First-principles data

When Mg₄Ir₃Zn (space group No. 139) is calculated with r2SCAN meta-GGA (remark: metallic, and in good metals electrons carry most of the heat), the Pugh's ductility index (B/G) is 2.01, the longitudinal wave speed cL is 4.61 km s⁻¹, the transverse speed of sound is 2.52 km s⁻¹, the average sound velocity is 2.81 km s⁻¹, the θD is 339 K and the κ_min is 0.88 W/m·K. When Y3Pt12Sn (space group P4/mmm) is calculated with r2SCAN meta-GGA, the ε2^inter(3 eV) is 17 and the ε2^inter(5 eV) is 9.8. We ran r2SCAN+rVV10 on SrTeS2 (space group C2/c) and found that its rate of change of the band gap with pressure is -27.3 meV/GPa, its theoretical band gap volume deformation potential is 0.73 eV, its theoretical rate of change of the minimum vertical gap with the natural logarithm of volume is -0.16 eV and its B is 26.8 GPa. When TiMnFe (space group Imma) is calculated with r2SCAN meta-GGA, the principal component of the electric field gradient at the titanium site is 0.83 ×10²¹ V/m², the ηQ(Ti) is 0.91, the Ti quadrupolar coupling magnitude is 4.93 MHz, the highest zero-field quadrupole resonance frequency of the Ti nuclei is 0.963 MHz, the principal component of the electric field gradient at the manganese site is -4.32 ×10²¹ V/m² and the ηQ(Mn) is 0.03.